First-principles data

crystal; symmetry; case; theory; remark; result
Ir₃Ge₇; Im-3m, No. 229; -; r2SCAN; -; electronic DOS in a window of about ±0.4 eV centered on the Fermi energy 0.163 states/eV per atom
NbTaTi₂B₈; Pmmm, No. 47; +3% biaxial strain in the (100) plane; PBEsol; -; volume per atom 9.1 Å^3/atom
SnK₂CSiO₇; P2₁/m, No. 11; -; PBEsol; -; "crystallographic density D_x 3.114 g/cm³; average nearest-neighbor distance 1.704 angstrom; cell length a 5.560 angstrom; cell length b 6.770 angstrom; unit-cell edge length c 9.891 angstrom; cell angle beta (conventional cell) 91.25 degrees"
Fe2N; P-31m; -; PBE; -; calculated band gap 0.00 eV
Ta2N2PI; Pc; -; rev-vdW-DF2; -; volume per atom 20.0 Å^3/atom
NiPtFe₂; Pmm2, No. 25; -; PBEsol; -; "electronic DOS in a window of about ±0.2 eV centered on the Fermi energy 0.869 states/eV per atom; mean Fermi velocity ⟨v_F⟩ 3.012 10⁵ m/s; degree of spin polarisation around E_F -52.82 %; highest spin moment of any atom 2.711 μB"
Cr₅Te₈; P-3m1, No. 164; at 0.5 GPa; PBE; -; volume per atom 25.1 Å^3/atom
MoCaBa₂O₆; Fm-3m, No. 225; -3% biaxial strain in the (001) plane; SCAN; doubtful; orientationally averaged effective hole mass (harmonic average) 1.766 m₀